Computed values

crystalline HfTaN2 on amorphous HfO2 with 4.5 O/nm² between them by r2SCAN with HSE06 band edges (remark: a learned potential made the glass; doubtful) => hole barrier 3.626 eV
film of Pt3Sn (111) on Al2O3 (01−12) (corundum type) by r2SCAN+rVV10 (remark: this method failed a lab check: a work of adhesion's change between two substrates) => work of separation 1.23 J/m², work of adhesion (at most twice the metal's surface energy) 1.23 J/m², contact angle 106 degrees